Computed values

With DD-PBE0 on HSE06 geometries, we obtain for the C<sub>O</sub>–C<sub>O</sub> pair in monoclinic hafnium dioxide (space group P2<sub>1</sub>/c) (charge -1, spin 1/2, on the O site with 4 Hf at a mean 2.20 Å and the O site with 3 Hf at a mean 2.08 Å, about C1 symmetry, nucleus: Hf with 6 O at 2.10 to 2.20 Å and 1 C at 2.35 Å, 2.93 Å from the atom with the most spin) (remark: hardly checked against measurements for such a metal; the orbital term is left out, and may be large; the isotropic part lacks core polarization) an isotropic hyperfine coupling constant of ¹⁷⁷Hf of 76.2 MHz and a ¹⁷⁷Hf anisotropic hyperfine parameter b (A∥ = a + 2b) of 6.09 MHz.
Calculations on an O atom (bonded to 2 In and 2 Zn; 3.68 Å from the defect) at an O vacancy (charge 0; the missing O was bonded to 1 In and 3 Zn; nearest metals Zn at 1.7 Å, Zn at 1.8 Å, Zn at 2.1 Å, In at 2.2 Å and Zn at 2.9 Å) in In-Zn-O in the amorphous phase (In:Zn at. ratio 1:5) with r2SCAN (remark: such values missed their lab check; a learned potential made the glass; it may ionize in a larger cell) yield a ¹⁷O QCC (C_Q) of -3.15 MHz and a quadrupolar asymmetry parameter η<sub>Q</sub> of 0.65.